an O vacancy near the interface of amorphous Al2O3 on amorphous InGaZnO4, 5.1 Å into the amorphous InGaZnO4 from interface 1, at a site bonded to 2 Ga + 2 Zn; hybrid DFT (HSE06) (remark: one site in one model; a metastable level; the glass itself may hold the carrier; this method missed its lab check); thermodynamic charge-state transition energy (+1/0) measured from the valence band top of amorphous InGaZnO4 2.46 eV; thermodynamic transition level (+1/0), energy below the conduction band minimum of amorphous InGaZnO4 0.16 eV; thermodynamic charge-state transition energy (+1/0) measured from the valence band top of amorphous Al2O3 2.02 eV; thermodynamic transition level (+1/0), energy below the conduction band minimum of amorphous Al2O3 3.42 eV
elementary step Ru(cyclo[CH2CHCHCHCHCH])(C6H6)(ads) → Ru(C6H6)(ads) + cyclo[CH2CHCHCHCHCH](ads) on the Ru(10-15) surface; rev-vdW-DF2 (remark: this method missed its lab check); activation barrier relative to the adsorbed reactant 0.49 eV
gas-phase reaction Cr(mmp)3 → Cr(mmp)2 + mmp, mmp: 1-methoxy-2-methyl-2-propoxo; a collision-limit estimate on ωB97M(2)//PBE0-D3(BJ) (remark: not checked against measurements); log10 k∞ (s⁻¹), upper bound, 200 °C -15.1; log10 k∞ (s⁻¹), upper bound, 300 °C -8.6; log10 k∞ (s⁻¹), upper bound, 400 °C -4.0
hydroxylated β-Ga2O3(010) with 5.8 terminal and 5.8 bridging OH/nm², reaction O-H* + GaEt3 → O-GaEt2* + C2H6 (first ligand exchange), 1.37 nm² cell; r²SCAN+rVV10 (remark: this method missed its lab check on barriers; a lower path may exist); activation barrier from the adsorbed state 0.75 eV; saddle-point energy relative to the separated reactants -0.58 eV; Eb,rev referenced to the adsorbed products 1.51 eV; effective energy barrier including the desorption step (largest climb from any state to any later state) 0.75 eV
a-In-Ga-O (cation ratio In:Ga = 1:1), O atom (bonded to 2 In and 2 Ga; 3.44 Å from the defect) at interstitial H (charge +1; as a hydroxyl; nearest metals In at 2.6 Å, Ga at 2.8 Å, In at 2.8 Å, Ga at 3.0 Å and Ga at 3.0 Å); DFT (r2SCAN) (remark: not checked against measurements; a learned potential made the glass; without the cell's charged background, about 0.2 eV higher per unit of positive charge; with the core hole its sign may differ); O 1s BE shift (initial state only) vs. mean O BE of the defect-free film 0.49 eV; O 1s binding energy shift in the initial-state approximation, relative to the same atom without the defect -0.05 eV
amorphous Ga-Zn oxide (Ga:Zn = 1:1), Ga atom (neighbours O at 1.81, 1.85 and 1.90 Å; H at 1.62 Å; nearest metal Zn at 3.00 Å; 1.62 Å from the defect) at an O vacancy holding one H (charge 0; as H on metal; the missing O was bonded to 2 Ga and 1 Zn; nearest metals Zn at 1.8 Å, Ga at 1.9 Å, Ga at 2.1 Å, Zn at 3.4 Å and Ga at 3.5 Å); LAK on r²SCAN geometries (remark: a learned potential made the glass; this form is never the stable one in HSE06); site-projected s spin magnetisation (PAW sphere) 0.023 electrons; p-orbital spin population in the atom's PAW sphere 0.029 electrons; on-site d spin population (PAW sphere) 0.003 electrons
gaseous Mo(OiPr)6; PBE0-D3(BJ); minimum Mo-O distance from the central atom to a ligand 1.868 Å; longest center-to-ligand Mo-O distance 1.913 Å; IAO atomic charge at the Mo center 1.90 e; QTAIM charge on the central Mo 2.94 e
gaseous SnF4(NCMe), name: (acetonitrile)tetrafluorotin; B2GP-PLYP-D3(BJ)//ωB97X-D3(BJ) (remark: not checked against measurements; an electronic state is unsure); vertical ionization energy 13.77 eV
hydrogen-passivated (2×1) reconstruction of the silicon (001) surface, outside the reaction site, reaction Si3H8(g) → SiH(SiH3)2* + H* (dissociative adsorption) at the two atoms of one dimer (bare Ge and bare Ge), 2.36 nm² cell; transition-state theory on rev-vdW-DF2//r²SCAN+rVV10 (remark: r2SCAN+rVV10 missed its lab check on barriers); log10(rate/s⁻¹) per free site from the gas at 1 Torr, 400 °C 0.3; log10(rate/s⁻¹) per free site from the gas at 1 Torr, 600 °C 0.4; log10(rate/s⁻¹) per free site from the gas at 1 Torr, 800 °C 0.6; log10(rate/s⁻¹) per free site from the gas at 1 Torr, 1000 °C 0.7; log10 k_ads→TS (k in s⁻¹) at 400 °C 8.5; log10 k_ads→TS (k in s⁻¹) at 600 °C 9.3
gaseous Si(NC4H8), name: (pyrrolidino)silicon; B2GP-PLYP-D3(BJ)//ωB97X-D3(BJ) (remark: not checked against measurements); vertical ionization energy 6.30 eV; adiabatic ionization energy 6.19 eV
W in place of one Ti atom in the top plane of the Si/Ti-terminated C54-TiSi2(131) surface, axes a < b < c; BEEF-vdW on rescaled rev-vdW-DF2 geometries (remark: the same calculation in rev-vdW-DF2 missed its lab check on pure metals); E_f(W_Ti) with respect to solid W and Ti 1.22 eV; segregation energy E_seg with respect to the same type of site at a depth of 4.6 Å (negative if this site is favoured) 0.68 eV
amorphous SiO2 with a surface Si-CH3 density of 4.1 nm⁻², etch step (*O)2Si(CH3)2 + HCl(g) → (*O)2SiCl(CH3) + CH4(g) (HCl replacing CH3), at the Si that starts bonded to O at 1.64, O at 1.65, C at 1.84 and C at 1.85 Å, whose 1.84 Å bond breaks, 1.45 nm² cell; HSE06-D3(BJ)//r²SCAN+rVV10 (remark: may include the release of crowding strain; one patch of a glass that a learned potential made; one site of one small amorphous model); calculated thin-slab E_gap incl. surface states after reaction and desorption of any volatile product 7.33 eV; E_HOMO − E_vac of the slab (after the step, any gaseous product desorbed) -8.33 eV; lowest unoccupied energy level of the slab relative to vacuum after the reaction step and removal of any gaseous product -1.00 eV
freestanding (110)-oriented ZrO2 thin film 8 cation layers thick, cut from the ferroelectric orthorhombic Pca2_1 phase, polar axis c, with 3 H2O taken up on each face per 37 Å² cell; r²SCAN on r²SCAN+rVV10 geometries (remark: the same calculation in r2SCAN+rVV10 missed its lab check); surface energy per unit area (mean of both faces, relative to the crystal and free H2O at 0 K) -0.37 J/m²; ΔE_ads per H2O vs. the bare slab (exothermic if negative) -1.562 eV
gas-phase reaction MoOF4 + Si(CH3)(OSiH3)3 → MoO(CH3)F3 + SiF(OSiH3)3, second reactant: a molecular model of a methyl; surface modeled: a low-k organosilicate; transition-state theory with Eckart tunneling on ωB97M-V//ωB97X-D3(BJ) (ωB97X-V for some structures) (remark: not checked against measurements; another of the model's groups binds in the highest saddle, which may lie too low); log10 of the per-collision reaction probability at 100 °C in the high-pressure limit -27.6; log10 of the per-collision reaction probability at 200 °C in the high-pressure limit -23.2; log10 of the per-collision reaction probability at 300 °C in the high-pressure limit -20.2; log10 of the per-collision reaction probability at 400 °C in the high-pressure limit -18.1
C2H4-covered Si-terminated MnP-type RhSi(011) (cell setting b < a < c), 1.58 nm² cell; optB88-vdW//rev-vdW-DF2 (remark: not checked against measurements; lies above a mixture of thinner and denser layers in rev-vdW-DF2); average adsorption energy per adsorbate at a coverage of 1.9 nm⁻² (negative if bound) -1.04 eV; average adsorption energy per adsorbate at a coverage of 2.5 nm⁻² (negative if bound) -0.94 eV; average adsorption energy per adsorbate at a coverage of 3.8 nm⁻² (negative if bound) -0.93 eV
O adlayer on the Pt(111) surface, 1.29 nm² cell; r²SCAN+rVV10//rev-vdW-DF2 (remark: lies above a mixture of thinner and denser layers in rev-vdW-DF2); average formation energy per adsorbate with respect to O2 gas, 12.4 adsorbates/nm² -0.68 eV; average formation energy per adsorbate with respect to O2 gas, 13.2 adsorbates/nm² -0.60 eV